Simulation summary

B on N's site next to Mg on B's site in h-BN (P63/mmc) (at the measured lattice, charge 0, spin 1/2, about C1 symmetry, nucleus: N with 3 B at 1.45 to 1.47 Å, 2.52 Å from the atom with the most spin) was studied in HSE06, where its isotropic hyperfine parameter A_iso of ¹⁴N equals -0.01 MHz, its dipolar hyperfine coupling T of ¹⁴N (A∥ = A_iso + 2T) equals 1.11 MHz, its Voronoi spin population of the atom equals 0.019 electrons and its atomic p spin population ρp (PAW sphere) equals 0.011 electrons.